Calculated properties

Q: What does DFT-PBEsol give for a Hf_Ti center (site 3 of 3) in orthorhombic vanadium titanium silicide VTi3Si4 (Pmmm) (1 out of 12)?
A: The substitution energy is 0.4 eV.